Calculated properties

Within DD-PBE0 on r²SCAN geometries, an extra Ru atom in amorphous TiO2 (charge 0, mean over cells) (remark: not checked against measurements; a learned potential made the glass; a saddle is unconfirmed) is found to have a barrier for 10 Å migration out of its deepest site of 2.21 eV.
an extra Na atom in amorphous sp²-bonded BN (+1 charge state, average over supercells) was studied in r²SCAN+rVV10 on r²SCAN geometries (remark: not checked against measurements; the glass is a bond-switching model), where its barrier for 10 Å migration out of its deepest site equals 1.60 eV.
an interstitial Sn impurity in hydrogenated silicon nitride dielectric (amorphous SiN:H, [H] = 20 at.%) (0 charge state, average over supercells) was studied in r²SCAN (remark: not checked against measurements; the glass is a bond-switching model; a lower path may be missing; the guest binds to a flaw of the glass in some cells), where its barrier for 10 Å migration out of its deepest site equals 3.09 eV.
Within r²SCAN, amorphous AlN with one added Al atom (0 charge state, average over supercells) (remark: not checked against measurements; a learned potential made the glass; charge or spin leaves the guest in some cells; a lower path may be missing) is found to have a barrier for 10 Å migration out of its deepest site of 3.52 eV.
Within HSE06 on r²SCAN geometries, amorphous In2O3 with one added Al atom (+3 charge state, average over supercells) (remark: not checked against measurements; a learned potential made the glass) is found to have a barrier for 10 Å migration out of its deepest site of 3.19 eV.
an extra Li atom in amorphous InGaZnO4 (charge +1, mean over cells) was studied in r²SCAN (remark: not checked against measurements; a learned potential made the glass), where its barrier for 10 Å migration out of its deepest site equals 1.53 eV.
Within PBEsol on r²SCAN geometries, one excess Ca atom in hydrogenated a-SiCN at 39 at.% H (0 charge state, average over supercells) (remark: not checked against measurements; the glass is a bond-switching model; a lower path may be missing) is found to have a barrier for 10 Å migration out of its deepest site of 2.50 eV.
one excess Mo atom in amorphous Si-rich silicon nitride (SiN) hydrogenated to 13 at.% H (+1 charge state, average over supercells) was studied in r²SCAN (remark: not checked against measurements; the glass is a bond-switching model; an electronic state is unsure), where its barrier for 10 Å migration out of its deepest site equals 3.22 eV.
one excess Li atom in hydrogenated a-SiCN at 39 at.% H (+1 charge state, average over supercells) was studied in r²SCAN (remark: not checked against measurements; the glass is a bond-switching model), where its barrier for 10 Å migration out of its deepest site equals 1.07 eV.
Within r²SCAN, an extra Ca atom in amorphous SiO2 (charge +2, mean over cells) (remark: not checked against measurements; a learned potential made the glass) is found to have a barrier for 10 Å migration out of its deepest site of 1.02 eV.
amorphous InGaZnO4 with one added Zn atom (+2 charge state, average over supercells) was studied in PBEsol on r²SCAN geometries (remark: not checked against measurements; a learned potential made the glass; a lower path may be missing), where its barrier for 10 Å migration out of its deepest site equals 1.81 eV.
an additional Bi atom in carbon-doped oxide (SiCOH) with one methyl per Si atom (0 charge state, average over supercells) was studied in DD-PBE0 on r²SCAN geometries (remark: not checked against measurements; the glass is a bond-switching model), where its barrier for 10 Å migration out of its deepest site equals 1.55 eV.
an extra Y atom in organosilicate glass (SiCOH) with two methyl groups to three Si (charge +1, mean over cells) was studied in DD-PBE0 on r²SCAN geometries (remark: not checked against measurements; the glass is a bond-switching model; a lower path may be missing; an electronic state is unsure; a saddle is unconfirmed), where its barrier for 10 Å migration out of its deepest site equals 4.79 eV.
an added Mg atom in organosilicate glass (SiCOH), methyl-to-silicon ratio 2:3 (+2 charge state, average over supercells) was studied in r²SCAN (remark: not checked against measurements; the glass is a bond-switching model; a saddle is unconfirmed), where its barrier for 10 Å migration out of its deepest site equals 2.02 eV.
Within r²SCAN+rVV10 on r²SCAN geometries, an interstitial Li in OSG (SiCOH) (a quarter of bridging linkages CH2) (+1 charge state, average over supercells) (remark: not checked against measurements; the glass is a bond-switching model) is found to have a barrier for 10 Å migration out of its deepest site of 0.66 eV.
Within HSE06 on r²SCAN geometries, one excess Rb atom in hydrogenated a-SiCN at 39 at.% H (+1 charge state, average over supercells) (remark: not checked against measurements; the glass is a bond-switching model) is found to have a barrier for 10 Å migration out of its deepest site of 0.81 eV.